First-principles data

crystal, symmetry, system, theory, remark, result
Ba3Ga4Si2, C2/m, "neutral vacancy on the Si sublattice, simulation box of 27 atoms", HSE06, -, DOS within ~0.4 eV of E_F 0.428 states/eV per atom
Mo2PtTi, P42/mmc, "neutral vacancy on the Ti sublattice, simulation box of 32 atoms", r2SCAN+SOC, -, DOS within ~0.4 eV of E_F 1.032 states/eV per atom
CuAuO2, I4122, "Ge substituting for Au, 1 in 8", PBEsol, -, DOS within ~0.4 eV of E_F 0.481 states/eV per atom
L12 Fe3Pt, Pm-3m, "Fe-site Au, 1/24 substitution", r2SCAN, "doubtful: the cells may differ in a second way, such as a distortion that only some of them made, so their differences needn't come from the stated change", DOS within ~0.4 eV of E_F 0.756 states/eV per atom; near-E_F spin polarization -72.19 %; net spin magnetic moment per cell 72 μB; maximum site-projected spin moment 3.214 μB
GaSi2Y2, P4/mbm, "Ga-site Sn, 1/6 substitution", HSE06, -, DOS within ~0.4 eV of E_F 0.309 states/eV per atom
Ge7Hf10, P-31m, "neutral vacancy on the Ge sublattice (12-fold site), simulation box of 34 atoms", PBEsol, -, DOS within ~0.4 eV of E_F 0.641 states/eV per atom
In2Pt, Fm-3m, "Pt-site Sn, dopant: Sn, 25%", r2SCAN, -, DOS within ~0.4 eV of E_F 0.302 states/eV per atom
Ba2CaO6Ru, Fm-3m, -, LDA (VWN), not the ground state, DOS within ~0.4 eV of E_F 0.502 states/eV per atom; near-E_F spin polarization 31.77 %; maximum site-projected spin moment 0.807 μB
Y10In3Te3, P-62m, "neutral Te vacancy, 32-atom cell", r2SCAN+SOC, -, DOS within ~0.4 eV of E_F 0.781 states/eV per atom
L12 Cu3Pt, -, "Cu-site Zr, 1/24 substitution", PBEsol, -, DOS within ~0.4 eV of E_F 0.341 states/eV per atom
NbRu2Zn, Immm, -, HSE06, -, DOS within ~0.4 eV of E_F 0.614 states/eV per atom
Ge2Ir3Sc3Si, P31m, "Ir-site Pt, 1/9 substitution", r2SCAN, -, DOS within ~0.4 eV of E_F 0.327 states/eV per atom
Au2CuTa, P4/mmm, "neutral Ta on the Cu site, simulation box of 32 atoms", PBEsol, -, DOS within ~0.4 eV of E_F 0.596 states/eV per atom
BCaCo2P, I4mm, "Co-site Mn, 1/10 substitution", optB88-vdW, -, DOS within ~0.4 eV of E_F 0.486 states/eV per atom
AuBiNi, F-43m, "Ni-site Ag, 1/8 substitution", r2SCAN, -, DOS within ~0.4 eV of E_F 0.463 states/eV per atom
Mg2Y3, P4/mmm, "neutral Y interstitial, 40-atom cell", r2SCAN+SOC, -, DOS within ~0.4 eV of E_F 1.094 states/eV per atom
C2N3Nb3Ta2, P3m1, "neutral C interstitial, simulation box of 40 atoms", r2SCAN, -, DOS within ~0.4 eV of E_F 0.281 states/eV per atom
AgF4Mg, P21/c, -, HSE06, -, DOS within ~0.4 eV of E_F 0.211 states/eV per atom
La2Ni3P4, P-4m2, "neutral vacancy on the La sublattice, simulation box of 36 atoms", r2SCAN, -, DOS within ~0.4 eV of E_F 0.474 states/eV per atom
Al9Cu2Ni2Pt2, P-3m1, "neutral vacancy on the Al sublattice (next to 6 Al, 4 Cu and 1 Pt), simulation box of 45 atoms", PBEsol, -, DOS within ~0.4 eV of E_F 0.242 states/eV per atom
Fe2CoAl4, I4/mmm, "neutral Co vacancy, 28-atom cell", PBEsol, "doubtful: the average over energy may be far from the value at the Fermi level itself, and can even change the other way", DOS within ~0.4 eV of E_F 0.782 states/eV per atom
S3Zr2, R-3, -, r2SCAN+SOC, -, DOS within ~0.4 eV of E_F 0.419 states/eV per atom
TaW3, P4/mmm, "W-site Ti (next to 8 W), 1/24 substitution", r2SCAN, -, DOS within ~0.4 eV of E_F 0.439 states/eV per atom
Ir4Sc3Ti, P4/mmm, -, LDA, -, DOS within ~0.4 eV of E_F 0.525 states/eV per atom
Ba3Ir2O9Sc, P-3m1, "Ba-site Y (site 1 of 2), 1/6 substitution", vdW-DF-C09, -, DOS within ~0.4 eV of E_F 0.570 states/eV per atom; near-E_F spin polarization -3.03 %; net spin magnetic moment per cell 1.285 μB; maximum site-projected spin moment 0.395 μB
Y2Nb16C9, C2/m, middle pair, r2SCAN+SOC, -, DOS within ~0.4 eV of E_F 0.559 states/eV per atom
Pt4Si4Ti3, Immm, -, LAK, -, DOS within ~0.4 eV of E_F 0.448 states/eV per atom
N5NbTi3Zr, R3m, "neutral Nb on the Zr site, simulation box of 40 atoms", r2SCAN+SOC, "doubtful: the cells may differ in a second way, such as a distortion that only some of them made, so their differences needn't come from the stated change", DOS within ~0.4 eV of E_F 0.396 states/eV per atom
Pt3Sn4U3, I-43d, "Sn-site Cd, 1/16 substitution", LDA, not the ground state, DOS within ~0.4 eV of E_F 2.212 states/eV per atom; near-E_F spin polarization 48.96 %; net spin magnetic moment per cell 13.44 μB; maximum site-projected spin moment 1.298 μB
Nb3V2Tl, Cmmm, -, optB88-vdW, -, DOS within ~0.4 eV of E_F 0.977 states/eV per atom
Hf2NbPd9, P4/mmm, -, r2SCAN, -, DOS within ~0.4 eV of E_F 0.728 states/eV per atom
Cu2PdSc8, C2/m, "neutral vacancy on the Cu sublattice, simulation box of 33 atoms", HSE06, -, DOS within ~0.4 eV of E_F 0.661 states/eV per atom